Computed values

Crystal; System; Theory; Remark; On-site force constant (stiffest axis, with all other atoms held) [eV/Å²]; On-site force constant (middle axis, with all other atoms held) [eV/Å²]; On-site force constant (softest axis, with all other atoms held) [eV/Å²]
Ge; complex of substitutional bismuth and substitutional carbon (Bi_{Ge}–C_{Ge}), at the measured lattice, charge 0, C3v symmetry, atom: the defect's C, with 3 Ge and 1 Bi as neighbours; r²SCAN; the cell may be too small; 12.7; 12.6; 3.90